formula & symmetry & functional & density of electronic states at εF [per eV per atom] \\
\hline
Mg4ZrPd5 & P4/mmm, no. 123 & r2SCAN & 0.45 \\
Ba2Zn4Sn3Bi & P-4m2, no. 115 & r2SCAN & 0.20 \\
V5NiRu6 & Immm, no. 71 & r2SCAN & 0.81 \\
Ba2Co12Si7 & P-6, no. 174 & r2SCAN & 0.66 \\
TaV2Mn3 & P4/mmm & r2SCAN & 0.42 \\
ordered Mg0.625Zn0.375 & I4/mmm, no. 139 & r2SCAN & 0.31 \\
CaRhIn & Pnma & r2SCAN & 0.51 \\
RuPt5 & P4/mmm, no. 123 & r2SCAN & 1.33 \\
La5Ti5O17 & Pnnm, no. 58 & r2SCAN+U & 0.066 \\
La3Ag2Ga7 & R-3m & r2SCAN & 0.35 \\
NiRu2 & Cmcm, no. 63 & r2SCAN & 1.12 \\
FeCo2Ga4 & I4/mmm & r2SCAN & 0.30 \\
Mn3Fe2SiC & Cmcm, no. 63 & r2SCAN & 0.37 \\
La2IrAgGe4 & Amm2 & r2SCAN & 0.31 \\
ZrCo6Sn6 & P6/mmm, no. 191 & r2SCAN & 0.34 \\
ScIr3B4 & P63/m & r2SCAN & 0.11 \\
Hf2Pt3 & Cmcm, no. 63 & r2SCAN & 0.43 \\
VW6Mo & P4/mmm, no. 123 & r2SCAN & 0.37 \\
FeRu4Ir3 & Pmn21, no. 31 & r2SCAN & 0.76 \\
Mg5AgZn2 & I4/mcm, no. 140 & r2SCAN & 0.26 \\
Ba2CuRuO6 & I4/mmm, no. 139 & r2SCAN+U & 0.51 \\
TiRh2Zn & P4/mmm & r2SCAN & 0.25 \\
BiInO2 & P63/mmc, no. 194 & r2SCAN & 0.13 \\
MoPd5Zn4 & P4/mmm, no. 123 & r2SCAN & 0.30 \\
Cu8Zn2Al & C2/m, no. 12 & r2SCAN & 0.27 \\
W2Cr & I4/mmm, no. 139 & r2SCAN & 0.47 \\
Y12Co5Ga & Immm, no. 71 & r2SCAN & 0.63 \\
YRu2Zn2C & P4/mmm, no. 123 & r2SCAN & 0.40 \\
UReB4 & Cmmm, no. 65 & r2SCAN & 0.33 \\
CdFeTeO6 & P42nm, no. 102 & r2SCAN+U & 0.27 \\
GeSiSe3 & P-31m, no. 162 & r2SCAN+rVV10 & 0.45 \\
Hf4Ni3Al16 & P4/mmm, no. 123 & r2SCAN & 0.39 \\